DFT results

## H/Ru(0001) (1 ML, fcc hollow), C atom (in C2H5O; bonded to 2 H, O and C) of reacted MeCHO (turned into C2H5O (with H from the slab, on Ru)), coverage = 0.99/nm2
r²SCAN+rVV10 results
remark: other products may be lower
length of the shortest carbon–hydrogen bond: 1.09 Å
longest C–H bond: 1.10 Å
internuclear distance of the carbon-oxygen bond: 1.43 Å
bond length d(C-C): 1.51 Å
vertical position with respect to the top non-H surface atom prior to adsorption: 2.9 Å

## amorphous gallium-zinc oxide (1:5 Ga:Zn), Zn atom (bonded to 4 O; 3.89 Å from the defect) (the higher in coupling of 2 such) at interstitial H (charge +1; as a hydroxyl; nearest metals Zn at 2.6 Å, Zn at 2.7 Å, Zn at 2.8 Å, Zn at 3.0 Å and Zn at 3.0 Å)
HSE06 on r²SCAN geometries results
remark: such values missed their lab check; a learned potential made the glass; includes a lasting rearrangement of the glass
electric quadrupole interaction constant C_Q(⁶⁷Zn): 18.0 MHz

## the reaction CH3N* → CH3* + N* on Si/Ti-terminated C54-TiSi2(131) (axes a < b < c)
rev-vdW-DF2 results
remark: not checked against measurements
reaction energy relative to isolated adsorbed species, without coadsorbate interactions: -0.24 eV

## H/a-InGaZnO4 (5.2 atoms nm⁻² adsorbed on the clean surface), in-plane supercell area: 1.16 nm2
r²SCAN+rVV10 results
remark: a rebuilt layer, which a real surface needn't reach; one patch of a glass that a learned potential made
highest occupied state of the slab's upper half relative to the vacuum level: -5.47 eV
local LUMO energy in the slab's upper half (vacuum level as zero): -4.28 eV

## am-SiO2 with a surface OH concentration of 4.1 per nm², Cl atom (bonded to Zr; one of 4 alike) of intact adsorbed ZrCl4, coverage = 0.69/nm2
HSE06 ΔSCF on r²SCAN+rVV10 geometries results
remark: its lab check passed, but had no case like this; one small patch, and a learned potential made the glass; the surface is metastable, as it has a lower form
Cl 2p3/2 binding energy (referenced to the vacuum level of the adsorbate-free surface, calibrated to one measured line): 204.10 eV

## gaseous Ta(NtBu)H3, name: (tert-butylimido)trihydridotantalum
CCSD(T)//ωB97X-D3(BJ) results
remark: not checked against measurements
vertical IP: 9.83 eV
adiabatic ionization potential with rearrangement of the cation: 8.28 eV
EA_vert: 0.44 eV
adiabatic electron affinity EA_ad: 0.76 eV
anion VDE: 1.03 eV

## Pca2₁ ZrO2 with 6.25% Al on cation sites, compensated by vacancies on 1.56% of O sites, (111) growth plane, -1% biaxial strain, disorder represented by a single quasi-random Zr30Al2O63 supercell
DFT (LDA) results
remark: not checked against measurements; the polar phase is strongly distorted
a-axis lattice parameter: 5.174 Å
b: 4.993 Å
lattice constant c: 4.997 Å

## fluorinated α-Al2O3 (0001) surface with 15.3 bridging F/nm², after uptake of 5.8 HF/nm², in-plane supercell area: 1.37 nm2
rev-vdW-DF2//r²SCAN+rVV10 results
remark: a rebuilt layer, which a real surface needn't reach
modification-induced vacuum level shift, measured against the potential deep inside the slab: 0.19 eV

## gas-phase dissociative ionization e⁻ + CoMe2 → CoMe + CH3⁺ + 2 e⁻
r²SCAN-D4//ωB97X-D3(BJ) results
remark: not checked against measurements
reaction threshold energy from thermochemistry at 0 K: 12.04 eV

## ordered In0.125Al0.875N (#8), Cl atom occupying a N lattice site, alloy with ordered site occupancy, 2a crystallographic site with 4 adjacent aluminum atoms, 1.94 Å away on average
DFT-r2SCAN results
remark: a lower state may be missing
number of singly occupied orbitals in the +2 charge state: 0.0
number of singly occupied orbitals in the +1 charge state: 1

## 6-cation-layer rutile (P42/mnm) TiO2(100) slab in vacuum, cell: 2×2, cell area: 54 Å², H2O uptake: 5 per face per cell
LDA on r²SCAN+rVV10 geometries results
remark: not checked against measurements; some molecules are loosely bound and turn easily; sensitive to the arrangement of H
magnitude of the vacuum-level step across the film: 0.01 eV

## AlN(10-10), with one NH2 on each top Al and one H on each top N, after adsorbing 1.1 HF per nm², in-plane supercell area: 0.93 nm2
r²SCAN+rVV10 results
remark: from a provisional projection
average ICOHP of the F-Al bonds for added F coordinated to 1 Al: -7.32 eV
mean F-Al bond order (ICOBI) for added F bonded to 1 Al: 0.57

## clean (110) facet of W, reaction Mo(CO)6 → Mo(CO)6* (between the inhibitors) at a full inhibitor layer of butyl(dimethylamino)dimethylsilane (bound by SiMe2(nBu)(NMe2) → SiC8H20N* + ½ H2; 2.0 per nm²), 1.48 nm² supercell, gas pressure 10 Pa
transition-state theory on rev-vdW-DF2//r²SCAN+rVV10 results
remark: not checked against measurements; from a constrained structure, not a true saddle; the inhibitors move aside, over an unknown barrier; the top may be a constrained point on the way into the layer; with estimated vibrations
lg(r_net / s⁻¹) per site, competing pathways excluded, T = 150 °C: -19.1
lg(r_net / s⁻¹) per site, competing pathways excluded, T = 250 °C: -15.8
lg(r_net / s⁻¹) per site, competing pathways excluded, T = 350 °C: -13.6

## Ge–Ge bond scission in the Ge model cluster Ge(GeH3)2F–GeH3 by F⁻(aq), explicit solvation by 3 further H2O, 1 mol dm⁻³ etchant, by an associative mechanism
ωB97M-V/SMD//B3LYP-D4 results
remark: this method missed its lab check; the vibrations don't confirm a saddle
electronic energy of the second transition state relative to the separated reactants (Ge-O forms and Ge-Ge breaks): 52.5 kJ/mol

## monoclinic hafnium(IV) oxide, B atom occupying a Hf lattice site, charge 0, C1 symmetry, local vibrational mode: the highest of 3, mainly a stretch of O-B
HSE06 at r²SCAN's lattice results
remark: its lab check passed, but had no case like this
harmonic frequency ω: 1311 cm^-1

## Ruddlesden-Popper Sr3Ti2O7 with 2 Sr replaced by La and 2 Ti replaced by Al per 2 formula units, lowest arrangement found, stress-free, space group Cmcm, the ideal Ruddlesden-Popper cell's axes a ≤ b, single domain at 0 K and fixed strain
DFT (LDA) results
remark: the same calculation in r2SCAN+rVV10 missed its lab check
large-signal permittivity along b over ±1 MV/cm: 31.8
induced polarisation along the b axis at 1 MV/cm: 2.72 μC cm⁻²
stored energy density at 1 MV/cm along the b axis: 1.37 J/cm³

## amorphous Si3N4 with 4.3 NH2 and 4.3 NH per nm², reaction N-H* + AsH3 → N-AsH2* + H2, 1.16 nm² cell
rev-vdW-DF2//r²SCAN+rVV10 results
remark: not checked against measurements; its edge-sharing tetrahedra may be unusually reactive; one patch of a glass that a learned potential made; the slab has a lower form
reaction energy with the products still adsorbed, referenced to the separated reactants: 0.24 eV
net reaction energy with reactants and products at infinite separation: 0.35 eV
by-product desorption energy: 0.10 eV

## gas-phase reaction Mo(EtCp)2H2 + NH3 → Mo(EtCp)H2(NH2) + EtCpH
ωB97M-V//PBE0-D3(BJ) results
remark: not checked against measurements; the saddle lies below the separated products; the barrier from the reactants' complex may be much higher
single-step enthalpy barrier at 298 K from separated reactants: 217.5 kJ mol⁻¹
Δ‡G (one step, 298 K, 1 bar, from separated reactants): 263 kJ mol⁻¹
Δ‡G (one step, 500 K, 1 bar, from separated reactants): 296 kJ mol⁻¹
Δ‡G (one step, 700 K, 1 bar, from separated reactants): 327 kJ mol⁻¹

## neutral Si–N hydrolysis of Si(OH)3-NHSiH3 (Si3N4 cluster model) in water, neat H₂O, associative path, 3 added explicit H₂O
r²SCAN-D4/SMD//B3LYP-D4 results
remark: this method missed its lab check; ωB97M-V's Si-N barriers are far below those from measured etch rates
largest free energy barrier at 25 °C measured from the reactants or any preceding minimum: 73.3 kJ mol⁻¹
log10 of the Eyring rate constant per bond (s⁻¹) in pure water at 25 °C: 0.0

## aqueous half-reaction [TiCl2(H2O)4]²⁺ + e⁻ ⇌ [TiCl2(H2O)4]⁺
r²SCAN-D4/SMD//B3LYP-D4 with 12 explicit outer waters results
remark: the method's mean absolute error on like measurements is 0.30 V
standard potential E° vs. SHE: 0.26 V

## the gas-phase dissociative ionization e⁻ + TiCp(NMe2)3 → TiCp(NMe2)2 + NMe2⁺ + 2 e⁻
PBE0-D3(BJ)//ωB97X-D3(BJ) results
remark: not checked against measurements; a ground state's spin is unsure; the ion is taken intact, though it has a lower isomer
reaction threshold energy from thermochemistry at 0 K: 11.31 eV

## a free-standing (110) film of 16 cation layers cut from rock salt (Fm-3m) ZnO, bare
r²SCAN+rVV10 results
remark: not checked against measurements
cation layer 7–8 spacing (surface layer = 1, avg. of both sides): 1.502 Å
cation layer 8–9 spacing (surface layer = 1, avg. of both sides): 1.509 Å

## gaseous CHFCl2, name: dichlorofluoromethane
B2GP-PLYP-D3(BJ)//ωB97X-D3(BJ) results
remark: not checked against measurements
adiabatic EA (anion relaxes to weakly associated fragments): 0.77 eV

## [Ir(OH)(H2O)5]²⁺ in aqueous solution, octahedral, spin multiplicity 1
ωB97M-V/SMD//B3LYP-D4 with no outer waters results
Ir IAO atomic charge: 1.37 e
average intrinsic atomic orbital (IAO) charge per coordinated water molecule: 0.24 e
OH ligand charge (IAO): -0.55 e
most positive H atomic charge (IAO): 0.453 e

## rutile TiO2 with 1 Ti replaced by Sc and 1 O by Cl in a supercell of 8 formula units, most stable of the configurations tested, unstressed, monoclinic Cm
r²SCAN+rVV10 results
remark: not checked against measurements
effective number of nearest neighbors around Sc: 6
largest deviation of Sc from its ideal lattice site: 0.03 Å
largest deviation of O from its ideal lattice site: 0.20 Å
largest deviation of Cl from its ideal lattice site: 0.09 Å

## glassy Ga2O3, H atom (no metal; nearest O at 2.28 and 2.31 Å) with the most spin in its sphere at interstitial H (charge 0; as unbonded H; nearest metals Ga at 2.4 Å, Ga at 2.4 Å, Ga at 2.5 Å, Ga at 2.7 Å and Ga at 3.0 Å)
HSE06 on r²SCAN geometries results
remark: a learned potential made the glass; this form is never the stable one in HSE06
¹H isotropic hyperfine coupling constant: 1317 MHz
smallest-magnitude eigenvalue of the ¹H hyperfine matrix: 1311 MHz
second-strongest principal hyperfine coupling to the hydrogen-1 nucleus: 1319 MHz
largest-magnitude principal value of the ¹H hyperfine tensor: 1323 MHz

## Mo(C6H6) adsorbed on Mo(110) already carrying 8.0 O adatoms per square nanometre, periodic surface cell of 1.12 square nanometres
rev-vdW-DF2 results
remark: this method missed its lab check on clean surfaces; it binds differently on the clean surface
adsorption energy penalty vs. the clean surface (positive = weaker binding): 0.84 eV

## surface step NH2(ads) → NH(ads) + H(ads) on CsCl-structured RuSi(110) with mixed Ru/Si termination
rev-vdW-DF2 results
remark: not checked against measurements
reaction energy relative to isolated adsorbed species, without coadsorbate interactions: -0.02 eV

## monoclinic ZrO2 (P21/c), Hg on Zr's site, net spin 0 μB at charge +2 and 1 μB at charge +1
DFT-r2SCAN results
remark: the host also self-traps holes; such barriers missed their lab check, and real ones can be far lower
hole capture barrier Eb (classical, CCD, initial charge state q = +1): 0.14 eV
nonradiative hole capture barrier in the Marcus approximation, charge state +1 before capture: 0.14 eV

## B2 adsorbed on Co/Si-terminated CoSi(100)
RPBE//rev-vdW-DF2 results
remark: the same calculation in rev-vdW-DF2 missed its lab check; the surface itself rearranges
formation energy (reference species: BH3(g), H2(g)): -1.11 eV

## hexafluorobutadiene adsorbed on bare Cu(111), coverage 1.14 per nm², intact
vdW-DF2 results
remark: the same calculation in r2SCAN+rVV10 missed its lab check
Ead (negative values indicate attraction to the surface): 0.15 eV

## Al0.75Sc0.25N, layered hexagonal, buckling suppressed by constraint, Lu dopant on 4.17% of cation sites, cell and ions relaxed to zero stress, single Al34Sc12Lu2N48 SQS cell
HSE06 on r²SCAN+rVV10 geometries results
remark: not checked against measurements
E_VBM − E_VBM(wurtzite), aligned at the anions: 1.38 eV
shift of the conduction band minimum from its wurtzite-phase value, referenced to the anions: -0.44 eV